DFT results

Ge dangling bond back-bonded to three Ge atoms near the GeO2/Ge(110) interface, 0.9 Å into the Ge from interface 1; DFT (r2SCAN) (remark: one site in one model; one charge is only metastable; the same calculation in HSE06 failed its lab check on Si and SiC); transition level above valence band of Ge (+1/0) -0.40 eV; transition level above valence band of Ge (0/-1) -0.10 eV